Calculations on polar o-Hf₀.₇₅Zr₀.₂₅O₂ with 3.12% of the cations replaced by Si (0 GPa, Hf₂₃Zr₈SiO₆₄ quasirandom supercell, single configuration) with r²SCAN+rVV10 yield an effective coordination number of Si of 5.3, a mean bond length of Si of 1.816 Å, an effective coordination number of Hf of 6.6, a mean bond length of Hf of 2.124 Å, an effective coordination number of Zr of 6.7 and a mean bond length of Zr of 2.142 Å.